{"formula": "sheet of NbOI₂-type NbOFCl, F side up and Cl side down", "case": "coherent switching, fixed cell", "xc": "r²SCAN", "remark": "not checked against measurements", "energy barrier for polarization switching [meV per 8-atom cell]": 10.84}